{"compound": "bare rutile SnO2(110)", "system": "ordered monolayer of the phosphonic acid C6H6F9O3P (R-PO(OH)2 → RPO3H* + H*, R = 1H,1H,2H,2H-perfluorohexyl, H* on a surface anion), 3.11 molecules per nm², 2 per cell", "method": "rev-vdW-DF2", "remark": "this kind of calculation missed its lab check; sensitive to the slab's thickness; such tilts were far too large; a proton has passed between the heads, so the equation gives their average form", "avg. tail tilt vs. surface normal [deg]": 48.5}
{"compound": "reaction Co(acac)2* → Co(CH3C(O)CHC(CH2)O)(acac)* + H* on Si-terminated CoSi2(111) precovered with 4.0 CH3 per nm²", "system": "1.49 nm² cell, acac: acetylacetonate", "method": "r²SCAN+rVV10//rev-vdW-DF2", "remark": "the same calculation in rev-vdW-DF2 missed its lab check on clean surfaces' barriers; the surface itself rearranges; may be bound too weakly, as this method favours another spin", "activation barrier relative to the adsorbed reactant [eV]": 0.60, "transition-state energy relative to the gas-phase reactant [eV]": -1.28}
{"compound": "the reaction Cu(iPr-amd)* + H* → Cu* + HiPr-amd* on Al/Cu-terminated θ-CuAl2(101)", "system": "HiPr-amd: N,N'-diisopropylacetamidine, iPr-amd: N,N'-diisopropylacetamidinate", "method": "rev-vdW-DF2", "remark": "this method puts whole depositions too far uphill", "reaction energy relative to isolated adsorbed species, without coadsorbate interactions [eV]": 0.39}
{"compound": "CuAu-ordered AlAs2Ga", "system": "iron at an interstitial site, ordered alloy", "method": "r²SCAN with HSE06 band edges", "remark": "a lower state may be missing; a charge may not be stable", "most positive thermodynamically stable charge state [e]": 2}